First-principles data

Ti$_{2}$PSe (P$\bar{6}$m2, No. 187) was studied in r2SCAN, where its net moment equals 0.3 μB/atom. Within r2SCAN, Mn$_{2}$RuSi (F$\bar{4}$3m, No. 216) is found to have a mean energy of a set of vacancies of 0.45 eV. alpha-quartz-type GaAsO$_{4}$ (P3$_{1}$21, No. 152) was studied in DD-r2SCANH with spin-orbit coupling, where its excess of the least direct gap over the band gap by DD-r2SCANH equals 0.09 eV. the Ca$_{35}$ZrN$_{12}$Te$_{18}$ (010) surface (P1, No. 1) was studied in r2SCAN+rVV10, where its surface energy equals 0.9 J/m2. The (100) surface of PbLa3I3 (I4132) was studied in r2SCAN (remark: on (100), next to La), where its energy of CH4's fragments side by side in r2SCAN equals 0.10 eV. Within r2SCAN, Ca$_{3}$SbBO$_{3}$ (P6$_{3}$/mmc, No. 194) is found to have a volume of 18 Å³/atom. Within r2SCAN, the Sc$_{3}$Ni$_{2}$In$_{3}$ (20$\bar{2}$1) surface (P$\bar{6}$2m, No. 189) (spin-paired calculation) is found to have a surface energy of 1.3 J/m2. Within r2SCAN+rVV10, the La$_{2}$AlGe$_{2}$ (011) surface (Immm, No. 71) is found to have a surface energy of 1.1 J/m2. Within r2SCAN, the Sc$_{7}$Pt$_{2}$S$_{2}$ (001) surface (C2/m, No. 12) is found to have a surface energy of 1.1 J/m2. BeAl2SiN4 (Pc) was studied in an optimally tuned hybrid (PBE-based), where its calculated excess of the least direct gap over the band gap, by the optimally tuned hybrid equals 0.11 eV, its tuned share of exact exchange at short range equals 29.4 % and its spread of the Wannier function that it's tuned on equals 1.25 Å². LiTl$_{3}$O$_{2}$ (C2/m, No. 12) (against: GaAs) was studied in G0W0@r2SCAN, where its calculated band gap by G0W0 equals 1.63 eV. Within r2SCAN+rVV10, the Ba$_{3}$Lu$_{4}$O$_{9}$ (10$\bar{1}$7) surface (R32, No. 155) is found to have a surface energy of 1.3 J/m2. The (24-1) surface of Sr3Si2As4 (C2/c) was studied in r2SCAN, where its surface energy equals 0.6 J/m2. Sr$_{16}$Zn$_{7}$SnP$_{16}$ (P1, No. 1) (start: r²SCAN) was studied in GW (G0W0@r2SCAN), where its calculated band gap equals 1.1 eV. the Sr$_{3}$AlAs$_{3}$ (100) surface (Cmce, No. 64) was studied in r2SCAN, where its surface energy equals 0.5 J/m2. Within HSE06, PoO$_{2}$ (Pbca, No. 61) is found to have a calculated least direct gap of 3.62 eV, a calculated band gap with spin-orbit coupling of 2.93 eV, a density of 8.73 g/cm³ and an energy above competing phases of -142 meV/atom. As measured, PoO2 (Fm-3m) has a density of 8.96 g/cm³. Zr$_{3}$ZnO (Cmcm, No. 63) was studied in LDA, where its energy of formation equals -1.4 eV/atom. Within r2SCAN, neutral Vac$_{\mathrm{Al}}$ in Y$_{2}$AlTe (R$\bar{3}$m, No. 166) is found to have a change of the net moment by a vacancy of 0.00 μB. CrOF (Pmmn, No. 59) was studied in r2SCAN, where its volume equals 11 Å³/atom. Within r2SCAN+rVV10, the Na$_{2}$Sn$_{2}$Se$_{3}$ (332) surface (I2$_{1}$3, No. 199) is found to have a surface energy of 0.4 J/m2. ZrV$_{2}$O$_{6}$ (Cm, No. 8) was studied in r2SCAN+U, where its net moment equals 0.0 μB/atom. MgBe$_{4}$Te$_{5}$ (I$\bar{4}$m2, No. 119) was studied in the study of doping limits (r2SCAN+rVV10, against HSE06's band edges), where its p-type doping limit above the valence-band top equals -0.60 eV and its n-type doping limit below the conduction-band bottom equals 0.877 eV. Within r2SCANh, AgGaSeS (Cc, No. 9) is found to have an energy of formation of -0.6 eV/atom. Neutral Vac$_{\mathrm{O}}$ in Bi$_{3}$NbO$_{7}$ (C222$_{1}$, No. 20) was studied in r2SCAN, where its change of the net moment by a vacancy equals 0.00 μB. Within r2SCAN, MnO2 (Fd-3m) is found to have a net moment of 0.0 μB/atom. The (010) surface of SrB4O7 (Pmn21) was studied in r2SCAN, where its ionization energy equals 6.3 eV. Pd₈Se₁₅Tc (P1) was studied in r2SCAN+rVV10 (remark: the magnetic order is undecided), where its largest atomic moment equals 2.38 μB, its magnetisation equals 0.07 T and its lead of parallel spins over the best other order equals 0.0 meV per magnetic atom. Within r2SCAN, Li$_{18}$PtTa$_{17}$O$_{36}$ (P3m1, No. 156) is found to have a volume of 10 Å³/atom. the CaMgS$_{2}$ (20$\bar{2}$1) surface (P3m1, No. 156) was studied in r2SCAN, where its surface energy equals 0.6 J/m2. MoSi (P4/nmm, No. 129) was studied in derived from r2SCAN, and from the RPA on the lowest face (on RPBE's orbitals, with r2SCAN's relaxation), where its ratio of shear modulus times atomic spacing to surface energy by the RPA equals 15.4. Within r2SCAN+U, Ca$_{3}$Fe$_{2}$Si$_{4}$O$_{14}$ (C2/c, No. 15) is found to have a net moment of 0.0 μB/atom. LiWCl6 (R3) was studied in r2SCAN, where its energy of formation equals -1.3 eV/atom.